DFT results

Crystal; Case; Functional; Remark; (+2/+1) charge transition level above the a-InGa3Zn2O8 VBM [eV]; (+2/0) charge transition level above the a-InGa3Zn2O8 VBM [eV]
V_O near the a-Al2O3/a-InGa3Zn2O8 interface; 3-coordinated site (all Al) in amorphous Al2O3, 3.1 Å away from interface 2; r²SCAN; "one site in one model; one charge is only metastable; a lower structure may be missing; the same calculation in HSE06 missed its lab check"; 3.47; 3.10